When La2TeS in R-3m is calculated with DFT-PBEsol, the electronic density of states near the Fermi level (within about 0.2 eV) is 0.398 states/eV per atom and the average Fermi velocity is 3.755 10⁵ m/s.

We ran HSE06+D3(BJ) on WNbSSe3 in C2/m, no. 12 and found that its calculated electronic band gap is 0.00 eV.

We ran DFT (LDA) on MnAl2 in P4/mmm, no. 123 and found that its electronic density of states near the Fermi level (within about 0.4 eV) is 0.766 states/eV per atom and its largest local spin magnetic moment μ_spin is 0.000 Bohr magnetons.

We ran DFT-PBEsol on Ca2FeCuO4 in Cmmm, no. 65 and found that its electronic density of states near the Fermi level (within about 0.2 eV) is 0.255 states/eV per atom, its spin polarisation of the electronic states near the Fermi level is -24.89 % and its largest local spin magnetic moment μ_spin is 2.628 Bohr magnetons.

When LaPt2Ga in P63/mmc, no. 194 is calculated with DFT-PBEsol, the E_form is -0.97 eV/atom.

When Mg2LaTaO6 in R-3 is calculated with DD-RSH-CAM, the calculated electronic band gap is 7.08 eV.

We ran rev-vdW-DF2 on PtS2 in R-3m (at 6 GPa) and found that its calculated minimum direct energy gap is 0.871 eV.

We ran DFT (r2SCAN) on Pt7In in Fm-3m, no. 225 and found that its E_form is -0.22 eV/atom.

We ran DFT (LDA) on Co2Al in P63/mmc (on the lattice of Pd2Al) and found that its electronic density of states near the Fermi level (within about 0.2 eV) is 2.132 states/eV per atom, its spin polarisation of the electronic states near the Fermi level is -75.63 % and its largest local spin magnetic moment μ_spin is 1.470 Bohr magnetons.

We ran RPA@r2SCAN on Nb2AlC MAX phase in P63/mmc and found that its E_form is -0.60 eV/atom.

We ran hybrid DFT (HSE06) on Zr2NbMo3 in R-3m, no. 166 and found that its c33 is 288.9 GPa, its c44 is 57.76 GPa, its ν (Hill average) is 0.346, its longitudinal wave speed c_L in a polycrystal is 5.768 km s⁻¹, its transverse elastic wave velocity in the polycrystal is 2.802 km s⁻¹ and its θ_D^el is 354.5 K.

We ran PET-MAD-S 1.6 (machine-learned potential) on Cu2CdZrTe4 in Aem2, no. 39 and found that its atomic volume is 30.3 Å^3/atom.